Crystal & Space group & System & Functional & Remark & Formation energy E$_f$ [eV] \\
\hline
InAl$_3$P$_4$ & R3m, #160 & neutral In antisite on the P site (site 1 of 4), relative to the pure elements, supercell of 32 atoms & vdW-DF-cx & doubtful: it includes the strain energy of another functional's geometry & 2.71 \\